Compound	Space group	System	Functional	Calculated smallest direct gap [eV]
Cd3Mg2SeTe4	I-4m2, no. 119	-	r2SCAN+rVV10	1.587
Cd3HgZn2Te6	P3m1, no. 156	-	HSE06 hybrid DFT	1.204
B2Cl3I3	P-6	at 0.5 GPa	HSE06+D3	3.866
CsPbBiI6	P312, no. 149	-	HSE06 hybrid DFT	3.433